DFT results

Q: What does r2SCAN give for a dilute Ti impurity in cubic W₇Mo (Im3̄m)?
A: The enthalpy of solution of Ti is -0.84 eV, the Ti solution enthalpy at saturation is -0.03 eV and the Ti solute misfit volume ΔV is -0.6 Å³.

Q: What does r2SCAN give for a dilute Ti impurity in monoclinic Hf₂NbC₂ (C2/c)?
A: The enthalpy of solution of Ti is -0.36 eV, the Ti solution enthalpy at saturation is -0.03 eV and the Ti solute misfit volume ΔV is -3.4 Å³.

Q: What does r2SCAN give for a dilute Ti impurity in monoclinic Fe₂Co₅ (C2/m)?
A: The enthalpy of solution of Ti is -0.52 eV, the Ti solution enthalpy at saturation is 0.30 eV and the Ti solute misfit volume ΔV is 3.8 Å³.

Task: estimate the r2SCAN result for a dilute Ti impurity in orthorhombic Hf₃BN₂ (Immm).
Answer: enthalpy of solution of Ti 0.01 eV, Ti solution enthalpy at saturation 0.52 eV and Ti solute misfit volume ΔV -3.8 Å³

Task: estimate the r2SCAN result for a dilute Ti impurity in orthorhombic Ta₃W (Immm).
Answer: enthalpy of solution of Ti 0.16 eV, Ti solution enthalpy at saturation 0.16 eV and Ti solute misfit volume ΔV -1.2 Å³